First-principles data

According to r²SCAN, BiTi4N2S (space group P-6m2, no. 187) has an electric field gradient Vzz at Bi of -54.4 ×10²¹ V/m², a η of the EFG at Bi of 0.00, a magnitude of CQ(Bi) of 555 MHz, a highest zero-field quadrupole resonance frequency of the Bi nuclei of 92.5 MHz, an electric field gradient Vzz at N of -0.26 ×10²¹ V/m² and a η of the EFG at N of 0.00.
According to r²SCAN, SrPt3Al5 (space group Cmcm, no. 63) has a g(EF) of 0.36 per eV per atom.